First-principles data

When neutral nitrogen at an interstitial site (N_i) in PtRh3 (space group Pm-3m) (32-atom cell, Pt-rich) is calculated with HSE06 (remark: doubtful: it includes the strain energy of another functional's geometry), the formation energy E_f is 1.7 eV.

When a neutral vacant copper site (Va_Cu) in CaCu4Mg8 (space group C2/m) (26-atom cell, from the pure elements) is calculated with TM (remark: doubtful: it includes the strain energy of another functional's geometry), the formation energy E_f is 1.1 eV.

We ran LDA on neutral titanium on the molybdenum site (Ti_Mo) in CMoNTi (space group P-3m1) (32-atom cell, from the pure elements) (remark: doubtful: it includes the strain energy of another functional's geometry) and found that its formation energy E_f is -0.9 eV.

When a neutral Hg vacancy (site 1 of 3) in Hg3ZnSe2Te2 (space group Pm) (32-atom cell, from the pure elements) is calculated with LDA, the formation energy E_f is 0.9 eV.

When a neutral vacant phosphorus site (Va_P) (site 6 of 6) in B5Ga2P6Sb (space group R3m) (42-atom cell, from the pure elements) is calculated with PBEsol, the formation energy E_f is 1.2 eV.

When neutral calcium on the bismuth site (Ca_Bi) in Bi2CaO8Ru (space group P2/m) (24-atom cell, from the pure elements) is calculated with PBEsol, the formation energy E_f is -2.9 eV.

We ran MACE-MPA-0 (machine-learned potential) on a neutral Pd-on-Zn antisite in Pd8Zn2P (space group P4/mmm) (44-atom cell, from the pure elements) and found that its formation energy E_f is 1.2 eV.

We ran MS-B86bl on a neutral vacant rhodium site (Va_Rh) in CRhTa2 (space group R-3m) (28-atom cell, from the pure elements) (remark: doubtful: it includes the strain energy of another functional's geometry) and found that its formation energy E_f is 3.0 eV.

When a neutral Pd vacancy in Pt2PdAl (space group P4/mbm) (32-atom cell, from the pure elements) is calculated with r2SCAN+SOC (remark: doubtful: it includes the strain energy of another functional's geometry), the formation energy E_f is 1.4 eV.

We ran rev-vdW-DF2 on neutral fluorine at an interstitial site (F_i) in CuSeTl (space group P4/nmm) (24-atom cell, from the pure elements) and found that its formation energy E_f is -3.0 eV.

We ran PBEsol on a neutral vacant silicon site (Va_Si) (site 3 of 3) in SiO2 (silicon(IV) oxide) (space group P1) (48-atom cell, O-rich) (remark: doubtful: two programs disagree under PBEsol) and found that its formation energy E_f is 3.3 eV.

When a neutral vacant oxygen site (Va_O) (next to 1 Fe) in FeO8RuSr4 (space group Cmmm) (28-atom cell, from the pure elements) is calculated with r2SCAN, the formation energy E_f is 3.3 eV.

When a neutral O vacancy in BaIn2O4 (space group Fd-3m) (28-atom cell, from the pure elements) is calculated with MACE-MPA-0 (machine-learned potential), the formation energy E_f is 3.9 eV.

We ran PBEsol on neutral lithium at an interstitial site (Li_i) in B5N4P (space group Imm2) (70-atom cell, from the pure elements) (remark: doubtful: the cell isn't fully relaxed) and found that its formation energy E_f is 4.6 eV.

We ran r2SCAN-L on a neutral vacant tellurium site (Va_Te) in Pb2Se3Sn2Te (space group Pmmm) (32-atom cell, from the pure elements) (remark: doubtful: it includes the strain energy of another functional's geometry) and found that its formation energy E_f is 1.9 eV.

We ran optB88-vdW on a neutral vacant niobium site (Va_Nb) (site 3 of 5) in Al3Nb12Sn (space group Pmmm) (32-atom cell, from the pure elements) (remark: doubtful: it includes the strain energy of another functional's geometry) and found that its formation energy E_f is 2.2 eV.